Computed values

According to r²SCAN+rVV10, a rearranged form of bare β-Ga2O3(010), after adsorbing 15.3 HCl per nm² (1.37 nm² cell) (remark: a rebuilt layer, which a real surface needn't reach; from a provisional projection) has a mean Cl-Ga ICOHP (added Cl bonded to 1 Ga) of -6.38 eV and a mean Cl-Ga bond order ICOBI (added Cl bonded to 1 Ga) of 0.80.
According to r²SCAN+rVV10, the clean (101̄0) surface of GaN following HCl adsorption to a coverage of 6.1 molecules/nm² (0.99 nm² cell) (remark: from a provisional projection) has a mean Cl-Ga ICOHP (added Cl bonded to 1 Ga) of -7.09 eV and a mean Cl-Ga bond order ICOBI (added Cl bonded to 1 Ga) of 0.88.